Computed values

crystal & symmetry & case & theory & remark & result \\
\hline
a-In–Ga–Zn–O with cation ratio In:Ga:Zn = 4:2:3 & - & O atom (bonded to 1 In, 1 Ga and 1 Zn; 2.64 Å from the defect) at interstitial H (charge -1; as a hydroxyl; nearest metals Ga at 2.2 Å, Zn at 2.2 Å, Ga at 2.5 Å, Zn at 2.6 Å and In at 3.1 Å) & r2SCAN & such values missed their lab check; a learned potential made the glass; metals trap two of the electrons, and in HSE06 such forms are almost never as stable as charge +1; includes a lasting rearrangement of the glass & quadrupole coupling C_Q of ¹⁷O 4.45 MHz; field-gradient asymmetry η 0.50 \\
Si(100)-(2×1), with one OH and one H on each dimer, and every OH on the same side of the row versus amorphous HfO2 with 6.7 OH per nm² & - & initial uptake of MoO2Cl2 with no inhibitor, gas-phase precursor at a pressure of 10 Pa & transition-state theory on HSE06-D3(BJ)//r²SCAN+rVV10 (no better than guessing on published processes) & r2SCAN+rVV10 missed its lab check on sticking probabilities; first steps on ideal surfaces, not a film's selectivity; one patch of a glass that a learned potential made; this approach missed its lab check on selectivity & log10 of the uptake rate on hydroxylated Si over that on HfO2 (250 °C) -2.2; log10 of the uptake rate on hydroxylated Si over that on HfO2 (400 °C) -2.8; log10 of the uptake rate on hydroxylated Si over that on HfO2 (550 °C) -3.2 \\
tmm adsorbed on Ru(0001) precovered with 9.8 O per nm² & - & 1.02 nm² cell, tmm: trimethylenemethane & rev-vdW-DF2 & this method missed its lab check on clean surfaces & formation energy (against CH4(g) and H2(g)) 2.49 eV; change in adsorption energy from the clean surface (positive if weaker) 0.40 eV \\
bare, unpassivated (110) RuAl & - & Cl atom (in Cl3OW; bonded to W, and to Ru of the surface) of reacted WOCl4 (split into Cl3OW (on Al and Ru) and Cl (on Al and Ru)), adsorbed at a surface density of 1.00 × 10¹⁴ per cm² & r²SCAN on r²SCAN+rVV10 geometries & other products may be lower & Bader charge of Cl (ground state) -0.48 e; Bader charge of Cl (with the core hole, counting its charge) -0.01 e; adsorbate's gain of Bader electrons with the core hole (which overstates the charge transfer) 0.72 \\
AB-type thermal Ir ALD on Ir(211) (A = Ir(cod)(MeCp), B = HCOOH) & - & doses: 10 Pa for 2 s then 100 Pa for 10 s, with 5 s purges, cod: 1,5-cyclooctadiene & a mean-field microkinetic model on RPBE//rev-vdW-DF2 (worse than guessing on published processes) & this model missed its lab check; every site acts as a step edge in the model; the precursor already loosens a ligand as it lands; the model has no sink for the precursor's carbon, so any that stays limits growth; self-limited growth, with solid C favoured & net Ir growth per cycle (300 °C) 0.51 atoms/nm² \\
P42/mnm SnO2 containing 8.6×10²⁰ Ta atoms/cm³ in place of 3.12% of the Sn atoms & - & periodic charge-neutral doping, pristine r2SCAN lattice constants, SOC not included & LAK on r²SCAN geometries & not checked against measurements & band velocity relative to the undoped band's (corrected for the array's band folding, at the Fermi surface) 0.97; spectral weight kept by the unfolded band (at the Fermi surface) 96 %; share of the band on Ta (at the Fermi surface) 0.6 %; share of the band on the replaced atom before doping (at the Fermi surface) 1.8 % \\
the aqueous equilibrium [Sn(NH3)4]²⁺ + NH3 ⇌ [Sn(NH3)5]²⁺ & - & - & PBE0-D3(BJ)/SMD//B3LYP-D4 with no outer waters & the same calculation in ωB97M-V/SMD missed its lab check; the method's mean absolute error on like measurements is 8.8 log units & log10 of the binding constant at 25 °C -1.9 \\
rutile tin dioxide & - & Be at the Sn position & HSE06 & this charge state isn't settled & distance from the Be atom to its nearest neighbour, O (charge +2) 1.57 Å; displacement of the Be atom from the lattice site (charge +2) 0.82 Å; distance from the Be atom to its nearest neighbour, O (charge +1) 1.61 Å; displacement of the Be atom from the lattice site (charge +1) 0.77 Å; distance from the Be atom to its nearest neighbour, O (charge -1) 1.61 Å; displacement of the Be atom from the lattice site (charge -1) 0.84 Å \\
NiAl & Pm-3m & Fe on Al's site & RPBE & - & local magnetic moment of the Fe defect atom along the cell's 2.79 μB \\
the gas-phase dissociative electron attachment e⁻ + In(hmds) → In + hmds⁻ & - & hmds: bis(trimethylsilyl)amido & ωB97M-V//ωB97X-D3(BJ) & not checked against measurements & thermochemical threshold energy at 0 K 0.89 eV \\
a-In–Ga–Zn–O with cation ratio In:Ga:Zn = 4:1:1 & - & In atom (with a share of the trapped electrons; neighbours O at 2.06, 2.10 and 2.16 Å; nearest metal In at 2.90 Å; 3.69 Å from the defect) at an O vacancy holding one H (charge -1; as H on metal; the missing O was bonded to 4 In; nearest metals In at 1.8 Å, In at 2.0 Å, In at 2.6 Å, In at 2.8 Å and In at 3.4 Å) & LAK ΔSCF on r²SCAN geometries & not checked against measurements; a learned potential made the glass; it may ionize in a larger cell; metals trap two of the electrons, and in HSE06 such forms are almost never as stable as charge +1; without the cell's charged background, about 0.2 eV higher per unit of positive charge & core-level In 3d binding-energy shift (relative to its element's mean in the defect-free film) -0.51 eV \\
4H polytype of SiC (P6₃mc) in which aluminum occupies 0.781% of the silicon sites (3.8×10²⁰ dopants per cm³) & - & neutral dopants periodically arranged on hexagonal sites (4 C neighbors, symmetry 3m), undoped lattice constants from r2SCAN, SOC omitted & LAK on r²SCAN geometries & not checked against measurements; another form is close in energy, and other methods may prefer it & Fermi level below the valence band edge 0.072 eV; Fermi level below the conduction band edge 3.036 eV \\
wurtzite gallium nitride & - & Li at the Ga position, charge 0, spin 1, about Cs symmetry, nucleus: Ga with 4 N at 1.91 to 1.96 Å, 3.84 Å from the atom with the most spin, mean of 2 alike & PBEsol on HSE06 geometries & the isotropic part lacks core polarization & isotropic ⁶⁹Ga hyperfine coupling a -10.8 MHz; axial ⁶⁹Ga hyperfine coupling b (A∥ = a + 2b) 1.25 MHz \\
SiH3(NMe2) adsorbed on fluorinated β-Ga2O3(010), with 2.9 terminal F and 8.7 bridging F per nm² & - & adsorbed without dissociation, 0.73/nm² & ωB97M-V//r²SCAN+rVV10 & not checked against measurements; the surface is metastable, as it has a lower form & adsorption energy (negative if bound) -1.71 eV \\
gaseous AlBr3(NCMe)⁻ & - & doublet, anion of: (acetonitrile)tribromoaluminium & ωB97X-D3(BJ) & - & Hirshfeld charge on the Al atom 0.35 e; Hirshfeld charge on each Br atom -0.32 e; Hirshfeld charge on the acetonitrile ligand -0.40 e; Hirshfeld spin population on the Al atom 0.05; Hirshfeld spin population on each Br atom 0.00; Hirshfeld spin population on the acetonitrile ligand 0.94 \\
t-phase ZrO2 (P42/nmc) with 6.25% In (cation-site basis) and 1.56% compensating O vacancies (O-site basis) & - & Zr30In2O63 SQS supercell, one configuration, matched to the polar phase's (001) plane at 0% biaxial strain, own lowest-energy orientation & r²SCAN+rVV10 & not checked against measurements & calculated band gap (counting any defect levels) 4.1 eV \\
surface reaction OSiO_ads → SiO_ads + O_ads on single-crystal Mo(110) & - & - & optB88-vdW//rev-vdW-DF2 & not checked against measurements & reaction energy (each species adsorbed separately) -0.51 eV \\
transition state of the gas-phase silylation MoO2(acac)2 + SiH4 → MoO2(SiH3)(acac) + Hacac & - & singlet path; Hacac: acetylacetone (enol), acac: acetylacetonate & ωB97X-V & - & magnitude of the imaginary frequency 1351 cm-1; Mo-H distance (additional bond between the two reactants) 2.07 Å; Mo-H Mayer bond order (additional bond between the two reactants) 0.25; total Hirshfeld charge on the first reactant's atoms -0.04 e \\
2H-WS2 & P63/mmc & N on S's site next to N on S's site, 2H polytype, at the measured lattice, charge 0, atom: S with 3 W at 2.42 to 2.45 Å and 1 N at 2.71 Å, 2.7 Å from the defect & HSE06 ΔSCF on r²SCAN geometries & such values missed their lab check, which had only other elements & core-level S 2p binding-energy shift (relative to the perfect crystal) -0.30 eV \\
amorphous In-Ga mixed oxide with a molar In-to-Ga ratio of 1:5 & - & O atom (bonded to 3 Ga; 3.12 Å from the defect) at an O vacancy (charge 0; the missing O was bonded to 3 Ga; nearest metals Ga at 1.5 Å, Ga at 1.6 Å, Ga at 2.2 Å, Ga at 3.5 Å and Ga at 3.9 Å) & r2SCAN & such values missed their lab check; a learned potential made the glass & quadrupole coupling C_Q of ¹⁷O 4.49 MHz; field-gradient asymmetry η 0.23 \\
Cl substituting for Sc at the Σ5 (310)[001] symmetric tilt grain boundary in L12 Al3Sc & - & one solute atom per 1.06 nm² & RPBE & not checked against measurements & Rice-Wang change in the work of separation per solute atom (negative if embrittling) (solute at its most stable site on either fracture surface) -2.98 eV \\
SrTiO3/CaZrO3 superlattice (perovskite structure, (110) orientation) & - & 1 and 1 cation planes in turn, stress-free, space group Ccc2, pseudocubic axes a ≤ b & r²SCAN+rVV10 & not checked against measurements; the cell is polar, so this may be a frozen ferroelectric's response; omits the quantum motion that keeps real SrTiO3 non-polar & ionic polarization from formal charges 27.1 μC/cm² \\
aqueous-phase scission of the silicon–oxygen bond in SiF3-OSiH3 (a molecular model for SiO2) by the NH2O⁻ ion & - & 3 additional explicit H₂O, etchant at 1 mol L⁻¹, associative reaction path & ωB97M-V/SMD//B3LYP-D4 & this method missed its lab check; no saddle was found, so a constrained structure stands in for it & electronic energy of the first transition state relative to the separated reactants (Si-N forms and H transfer) -20.7 kJ/mol \\
an interstitial O2 molecule in amorphous In-Ga oxide (In:Ga = 1:2) & - & at a site beside a void where it rests at charge 0 as a triplet O2 molecule, with O bonded to no metal, and O bonded to no metal & HSE06 & a learned potential made the glass; not checked against measurements, and a related check on crystals missed; one site in one model; includes a lasting rearrangement of the glass & transition level below conduction band (0/-2) 1.02 eV; transition level below conduction band (-1/-2) 0.90 eV \\
gaseous CoO(OH)⁺ & - & quartet, cation of: hydroxooxocobalt & r²SCAN-D4//ωB97X-D3(BJ) & the doublet is spin-contaminated, so the true gap may differ much; a ground state's spin is unsure & electronic energy of the doublet relative to the quartet 0.56 eV \\
a-In–Ga–Zn–O with cation ratio In:Ga:Zn = 2:1:2 & - & O atom (neighbours Zn at 1.90 Å (which has 4 O), Zn at 2.05 Å (4 O), In at 2.14 Å (6 O); 2.98 Å from the defect) at an O vacancy (charge +2; the missing O was bonded to 1 In, 1 Ga and 1 Zn; nearest metals Zn at 2.3 Å, Ga at 2.7 Å, In at 3.0 Å, In at 3.1 Å and Ga at 3.4 Å), broadening of 1 eV, energy axis shifted so the ZnO peak matches experiment & r²SCAN with a full core hole & such values missed their lab check; a learned potential made the glass & onset of the O K-edge absorption (where the cross-section reaches 0.25 Mb) 531.36 eV; centroid of the O K-edge absorption (over 528 to 548 eV) 538.09 eV; peak energy of the O K-edge absorption (1st of 4 peaks) 533.1 eV; peak energy of the O K-edge absorption (2nd of 4 peaks) 534.8 eV; peak energy of the O K-edge absorption (3rd of 4 peaks) 537.1 eV; peak energy of the O K-edge absorption (4th of 4 peaks) 542.8 eV \\
HfI4 adsorbed on TiN(111), with a full layer of O in the places of the next N & - & coverage 1.08 per nm², intact & r²SCAN+rVV10 & an idealized termination; at best metastable, as a reacted form is lower in r2SCAN+rVV10; a bond of the surface opens & deformation energy of the surface 2.85 eV; deformation energy of the adsorbate 2.99 eV; interaction energy of the deformed adsorbate and surface -6.45 eV; nonlocal dispersion term of the adsorption energy -0.75 eV; zero-point energy change on adsorption 0.02 eV; highest harmonic wavenumber of the adsorbate 191 cm-1 \\
Pca2₁ HfO2 with Y on 3.12% and Nb on 3.12% of the cation sites & - & unstressed, disorder represented by a single Hf30YNbO64 quasirandom cell & r²SCAN+rVV10 & not checked against measurements & mean optical permittivity 4.77 \\
β-Si3N4(0001) surface with 6.0 NH2 and 6.0 NH groups per nm² & - & etch step (*N)2SiF2 + Cl2(g) → (*N)SiClF2 + *NCl (Cl2 breaking the Si-N back bond; once the site has reacted with 1 HF; the site also has a dative bond to *NH2), surface area of 1.50 nm² per cell & ωB97M-V//r²SCAN+rVV10 & r2SCAN+rVV10 missed its lab check on barriers; a higher saddle may lie on the way; a lower path may exist & activation barrier (from the adsorbed state) 1.34 eV; transition-state energy (relative to the separated reactants) 1.15 eV; reverse barrier (from an intermediate) 1.29 eV; overall barrier (largest rise from any state to a later one) 1.34 eV \\
cleavage of the Si–H bond in the silicon cluster model Si(SiH3)3–H by H3PO4 in aqueous solution & - & 3 additional explicit water molecules, 1 M etchant, direct pathway without adduct formation & ωB97M-V/C-PCM//B3LYP-D4 & this method missed its lab check & Gibbs energy of the reactant complex relative to the separated reactants (25 °C) 35.3 kJ/mol; Gibbs energy of the transition state relative to the separated reactants (Si-O forms, Si-H breaks and 2 H transfers, 25 °C) 132.9 kJ/mol; Gibbs energy of the product complex relative to the separated reactants (25 °C) -19.9 kJ/mol \\
Al-adatom (2 × 2) structure of the clean AlN(0001) surface & - & reaction H2(g) → H* + H* (dissociative adsorption; H goes to the Al rest atom and H to the Al adatom) at an adatom and the nearest rest atom (bare Al and bare Al), in-plane supercell area of 1.00 nm² & r²SCAN+rVV10 & this method missed its lab check on barriers & activation barrier (from the adsorbed state) 0.07 eV; transition-state energy (relative to the separated reactants) -0.24 eV; reverse barrier 1.25 eV \\
B-substituted tetragonal MoSi2(110) (one Mo site, 2.3 Å below the Mo/Si-terminated surface) & - & B displaced from the lattice site after relaxation & r²SCAN+rVV10 on rescaled rev-vdW-DF2 geometries & the same calculation in rev-vdW-DF2 missed its lab check on pure metals; metastable, as the impurity lies lower away from the site & substitution energy (B taken from gaseous BH3 minus 3/2 H2, Mo returned to solid Mo) 3.79 eV \\